Simulation summary

Calculations on a neutral Te antisite on the Sb site (next to 6 Te) in a sheet of Bi$_{2}$Sb$_{2}$SeTe$_{5}$ (calculated in a cell of 20 atoms) with PBEsol yield a thickness t measured between outermost atomic centres of 7.491 Å, a mean radial displacement of the defect's first coordination shell (positive outward) of 0.079 Å and a maximum change in position of a host atom of 0.352 Å.
Calculations on substitutional P on the S site (1-fold site) in a sheet of As$_{2}$SSe$_{2}$ (dopant: P, 16.7%) with PBEsol yield a thickness t measured between outermost atomic centres of 5.885 Å, an avg. dopant–NN distance of 2.347 Å and a per-atom area change ΔA/A$_{0}$ of -2.589 %.